{"formula": "Hf3Si2", "sg": "P4/mbm", "xc": "r2SCAN", "density of states within about 0.2 eV of the Fermi level [states/eV per atom]": 0.631}
{"formula": "Be₄FeSi", "sg": "F4̄3m, cubic", "xc": "LDA", "elastic constant C44 [GPa]": 158.2, "Poisson's ratio (Hill average)": 0.157}
{"formula": "NiAs-type AlP", "sg": "P6₃/mmc, hexagonal", "case": "(112̄0) facet, 5.4 Å film", "xc": "LDA", "density of states within about 0.4 eV of the Fermi level [states/eV per atom]": 0.361}
{"formula": "Pb₃SnO₆", "sg": "R3̄, rhombohedral", "case": "(112̄0) facet, 5.9 Å film", "xc": "HSEsol", "electron affinity [eV]": 3.4}
{"formula": "Ca₂Pd₆Sb", "sg": "C2/m, monoclinic", "case": "(100) facet, 19.0 Å film", "xc": "r2SCAN-L", "work function [eV]": 3.8}
{"formula": "MgV2O4", "sg": "I41/amd", "case": "Sb substituting for V, 1 in 8", "xc": "PBEsol", "density of states within about 0.4 eV of the Fermi level [states/eV per atom]": 0.549, "spin polarisation near the Fermi level [%]": -6.81, "net spin moment of the cell [μB]": 1.172, "largest spin moment on one atom [μB]": 1.588}
{"formula": "Y₆RuIn₂", "sg": "P6̄2m, hexagonal", "case": "neutral In-on-Y antisite (In(Y)) (13-fold site), 54-atom cell", "xc": "PBEsol", "density of states within about 0.4 eV of the Fermi level [states/eV per atom]": 1.141}
{"formula": "Ta₃VSe₁₀", "sg": "Pm, monoclinic", "xc": "HSE06+D3", "density [g/cm³]": 5.080, "mean distance to the nearest neighbour [Å]": 2.334, "lattice constant a [Å]": 6.476, "lattice constant b [Å]": 4.658, "lattice constant c [Å]": 14.99, "β of the conventional cell [°]": 89.99}
{"formula": "Y₄Nb₂Ir₈GaSi₅", "sg": "C2, monoclinic", "case": "close pair", "xc": "HSE06", "remark": "doubtful: it includes the strain energy of another functional's geometry", "interaction energy of the pair (negative for attraction) [eV]": 0.095}
{"formula": "Zn₂Si₂As₃P", "sg": "C2, monoclinic", "xc": "PBEsol", "elastic Debye temperature [K]": 391.1}
{"formula": "MnFe₂Al", "sg": "I4/mmm, tetragonal", "case": "Ir on the Fe site (Ir(Fe)), 1 in 16", "xc": "r2SCAN", "remark": "doubtful: the moment doesn't fit the electron count, so bands are partly filled on this k-mesh", "net spin moment of the cell [μB]": 13.36, "largest spin moment on one atom [μB]": 3.133}
{"formula": "Ba2AuP", "sg": "Fm-3m", "xc": "r2SCAN", "volume [Å³/atom]": 31}